Within GGA-PBEsol, ordered In₀.₅Ga₀.₅BN₂ (Amm2) (+2.4% uniaxial strain along [010]) (remark: without LO-TO splitting) is found to have a highest Γ-point phonon frequency of 916 1/cm.
Within HSE, Hg2ZnSeTe2 (Imm2) (-3.6% uniaxial strain along [100]) is found to have a theoretical band-gap energy of 0.19 eV.
magnesium molybdate (I4₁/a) was studied in HSE (remark: without LO-TO splitting), where its highest Γ-point phonon frequency equals 909 1/cm.
Within PET-OMat-S (machine-learned potential), ordered Sc₀.₂₅Ga₀.₂₅Al₀.₅N (P3m1) is found to have a single-crystal elastic constant C44 of 68.06 GPa, a Hill-averaged Poisson ratio of 0.283, a v_L (polycrystal) of 8.401 km s⁻¹, a transverse elastic wave velocity in the polycrystal of 4.621 km s⁻¹ and a θ_D from the mean sound velocity of 671.9 K.
Ni2Te (Cmcm) (+1% biaxial strain in the (010) plane) was studied in rVV10, where its softest optical mode frequency at q = 0 (negative if unstable) equals 73.17 1/cm.
Within GGA-PBEsol, Hg₄Zn₂Se₅Te (P3m1) is found to have an average volume per atom of 27.5 Å³/atom.
distrontium titanate (Pbam) was studied in evGW0@r2SCAN, where its theoretical E_g (direct) equals 5.014 eV.
In the lab, Zr2Cu (I4/mmm) at ambient pressure shows a band gap of 0 eV (a metal, no gap). Within GGA-PBEsol, Zr₂Cu (C2/m) (at 5 GPa) is found to have a theoretical band-gap energy of 0.00 eV.
Within HSE, ordered Hf₁.₅Zr₀.₅CN (P4mm) is found to have a theoretical band-gap energy of 0.00 eV.
Mn₂CaAs₂ (P-3m1) (+3% biaxial strain in the (0001) plane, other dimensions held) was studied in PBEsol+DMFT (remark: not the ground state), where its long-time d-shell moment in the paramagnet (maximum over sites) equals 4.141 Bohr magnetons and its max. d-shell μ_inst equals 4.210 Bohr magnetons.
Within HSE, ordered LiBr₀.₂₅Cl₀.₇₅ (Amm2) is found to have a theoretical E_g (direct) of 6.508 eV.
In₃BAs₃Sb (Pmm2) was studied in r2SCAN+D4, where its density of states N(E) averaged over approximately E_F ± 0.2 eV equals 0.052 states/eV per atom.
hexagonal zirconium(II) oxide (P-62m) (+1.6% uniaxial strain along [1-100]) was studied in GGA-PBEsol, where its softest optical mode frequency at q = 0 (negative if unstable) equals 189.0 1/cm.
WMoNb₃ (Cmcm) was studied in r²SCAN, where its average volume per atom equals 17.0 Å³/atom.
In₂AuSrGe (I4mm) (+1% uniaxial strain along [110], other dimensions held) was studied in r²SCAN (remark: without LO-TO splitting), where its highest Γ-point phonon frequency equals 196 1/cm.
Within r²SCAN, Al₆N₂P₂SbAs (P1) is found to have a crystallographic density D_x of 3.468 g cm⁻³, an average nearest-neighbor distance of 2.098 Å, a unit cell dimension a of 6.349 Å, a b of 6.352 Å, a unit-cell parameter c of 6.458 Å and an average distance from the Al site to its first coordination shell of 2.143 Å.